Calculated properties

Within DFT-r2SCAN, GaBi intermetallic (I4/m) is found to have an a of 11.36 angstrom, a lattice constant c of 3.239 angstrom, a mass density of 8.857 g/cm³, a mean distance to the closest neighbouring atom of 2.905 angstrom, a smallest first-neighbour distance of bismuth of 3.002 angstrom and a distance from Bi to its farthest first-shell neighbor of 3.904 angstrom.

Within DFT-r2SCAN, magnesium cadmium zinc oxide (Mg2CdZnO4) (P3m1) (+2.4% (0001) biaxial strain) is found to have an a of 3.405 angstrom, a lattice constant c of 10.44 angstrom, a mass density of 4.601 g/cm³, a mean distance to the closest neighbouring atom of 1.999 angstrom, a smallest first-neighbour distance of zinc of 1.970 angstrom and a distance from Zn to its farthest first-shell neighbor of 2.025 angstrom.